In2N4ScY (C2/m) by HSE06 => calculated band gap 2.95 eV
CuHf (Pmma), with the lattice vectors of HfPd by HSE03+SOC => calculated band gap 0.00 eV
CaSr2Te3 (P-3m1) by DD-RSH-CAM => calculated band gap 2.70 eV
BaF8Ra3 (Pm-3m) by HSE06 => calculated band gap 7.99 eV
Li2ClI (I-42d), +1.5% biaxial strain in the (001) plane by GW (G0W0 from r2SCAN) => calculated band gap 6.95 eV
AgBi3O6 (P2/m) by LAK => calculated band gap 0.86 eV
rocksalt SeSn, uniaxial strain ∥ [111]: -1.5% by r2SCAN => calculated band gap 0.00 eV [experiment: unstrained SeSn (orthorhombic, Pnma): band gap 0.9 eV]
Cl3K (R-3m) by HSE06 => calculated band gap 3.97 eV
As2In6P3Sb (P-4m2) by r2SCAN => calculated band gap 0.25 eV
BeSe (P42/mnm), +2% uniaxial strain along [001] by HSE06 => calculated band gap 3.76 eV [experiment: unstrained BeSe (adamantine, F-43m): band gap 4.3 eV (300 K)]
Nb3S10V (Pm) by r2SCAN0 => calculated band gap 1.74 eV
Mo3Ta (P2/m) by HSE06 => calculated band gap 0.00 eV
AgCuIn2S2Se2 (P1) by GW (G0W0 from r2SCAN) => calculated band gap 0.48 eV
FeGa5Sc (P4/mmm) by HISS => calculated band gap 0.00 eV
BaCaHf2O6 (Imm2) by GW (G0W0 from PBEsol) => calculated band gap 5.75 eV
scheelite O4SrW (I4_1/a), uniaxial strain ∥ [110]: +0.75% by GLLB-SC => calculated band gap 6.99 eV
Li2ZnGeTe4 (I-4) by HISS+SOC => calculated band gap 1.79 eV
Al2NP (R3m), -3% (0001) biaxial strain by HSEsol => calculated band gap 0.00 eV
AlCaSr (P4/nmm), with the lattice vectors of SrCaZn by HSE06 => calculated band gap 0.00 eV
NiOZr3 (Cmcm), +1.5% (010) biaxial strain by HSE06 => calculated band gap 0.00 eV
AgGaPdPt (P4mm) by PBEsol => calculated band gap 0.00 eV
Cl4F4KRb3 (Amm2), sheared by +3.6% between the [001] and [100] axes by HSE06 => calculated band gap 4.71 eV
Ca3GeN3 (R-3) by HSE06 => calculated band gap 1.27 eV
SiSn7 (R3m) by HSE06 => calculated band gap 0.00 eV